Simulation summary

Titanium incorporated on the silicon sublattice (Ti(Si)) in TaSi2 (tantalum silicide) (space group P3_112, No. 151) (1 out of 18) was studied in DFT-LDA (remark: doubtful: it includes the strain energy of another functional's geometry), where its substitution energy equals 1.05 eV.